First-principles data

GeTe (germanium(II) telluride), Se_Te in a sheet, 11.1% Se; DFT (LDA); ionization energy: 5.48 eV
Ca2AlNbO6 (P21/c), neutral O vacancy (site 1 of 3), 40-atom cell; DFT-HSE06; calculated widest gap near the Fermi level: 3.594 eV; calculated gap between filled and empty levels: 1.335 eV